Task: estimate the HLE17 result for indium-site zirconium (site 2 of 2) in monoclinic VInO4 in C2/m, monoclinic (1 out of 4).
Answer: net spin moment of the cell 1 μB and largest spin moment on one atom 0.562 μB

Task: estimate the GGA-PBEsol result for zinc-site copper (site 3 of 4) in Zn4Cd3O7 in Cm, monoclinic (1 out of 12).
Answer: net spin moment of the cell 1.08 μB and largest spin moment on one atom 0.557 μB

Task: estimate the GGA-PBEsol result for a neutral vacancy on the indium sublattice (site 3 of 4) in AlIn2N3 in Cm, monoclinic (periodic cell with 36 atoms).
Answer: net spin moment of the cell 2.998 μB and largest spin moment on one atom 0.434 μB

Task: estimate the DD-RSH-CAM result for platinum-site chromium in PtBr2I2 in C2/m, monoclinic (1 out of 5) (remark: doubtful: the moment doesn't fit the electron count, so bands are partly filled on this k-mesh).
Answer: net spin moment of the cell 2.999 μB and largest spin moment on one atom 3.252 μB

Q: What does r2SCAN+D3(BJ)-ATM give for tin-site arsenic in a sheet of SnAc2At2 (1 out of 7) (remark: doubtful: the moment doesn't fit the electron count, so bands are partly filled on this k-mesh)?
A: The net spin moment of the cell is 0.500 μB and the largest spin moment on one atom is 0.014 μB.

Q: What does GGA-PBEsol give for a neutral cesium interstitial in CrMgCs2H6 in P-3m1, trigonal (periodic cell with 30 atoms)?
A: The net spin moment of the cell is 4.999 μB and the largest spin moment on one atom is 1.670 μB.

Task: estimate the r2SCAN+D4 result for oxygen-site fluorine in haydeeite (MgH6Cu3O6Cl2) (1 out of 18).
Answer: net spin moment of the cell 8 μB and largest spin moment on one atom 0.705 μB

Task: estimate the MS1 result for aluminum-site nickel in pseudobrookite-type TiAl2O5 (25% Ni doping).
Answer: net spin moment of the cell 1 μB and largest spin moment on one atom 0.881 μB

Q: What does HISS give for a neutral vacancy on the cadmium sublattice (site 1 of 3) in Cd3LiCsO4 in Cm, monoclinic (periodic cell with 27 atoms)?
A: The net spin moment of the cell is 2 μB and the largest spin moment on one atom is 0.868 μB.

Task: estimate the r2SCAN+rVV10 result for silicon-site iron in Ba3SiO5 in I4/mcm, tetragonal (1 out of 4).
Answer: net spin moment of the cell 4 μB and largest spin moment on one atom 3.011 μB

Q: What does revTPSS give for S substituting for Br (4-fold site) in CsAg2Br3 in Cmcm (1 in 12)?
A: The net spin moment of the cell is 1 μB and the largest spin moment on one atom is 0.246 μB.

Task: estimate the rMS-RPBEl result for a neutral strontium interstitial in GaRuSr4O8 in Cmmm, orthorhombic (periodic cell with 28 atoms) (remark: not the ground state).
Answer: net spin moment of the cell 4 μB and largest spin moment on one atom 1.426 μB